compound, system, functional, remark, "energy of the initial state relative to the neutral dangling bond alone, H2 in the gas and an electron at the conduction edge of Si [eV]", "energy of the transition state relative to the neutral dangling bond alone, H2 in the gas and an electron at the conduction edge of Si [eV]", "energy of the final state relative to the neutral dangling bond alone, H2 in the gas and an electron at the conduction edge of Si [eV]"
Si dangling bond back-bonded to three Si atoms near the Al2O3/Si(001) interface, "0.5 Å into the Si from interface 2, the lower (001) face of Si against Al2O3, total charge -1, reaction: Si-H + H in a bond of the channel → bare Si + H2", DFT (r2SCAN), one path at one site in one model; the bonds that change differ from those named; the same calculation in HSE06 missed its lab check, -0.15, 0.87, -0.17